Computed values

Calculations on Al on Si's site next to interstitial C in diamond cubic Si (space group Fd-3m) (charge 0, spin 1/2, about C2v symmetry, nucleus: Si with 1 C at 1.82 Å and 3 Si at 2.33 to 2.46 Å, 1.82 Å from the atom with the most spin, mean of 2 alike) with PBEsol on HSE06 geometries yield a Voronoi spin population of the atom of 0.023 electrons.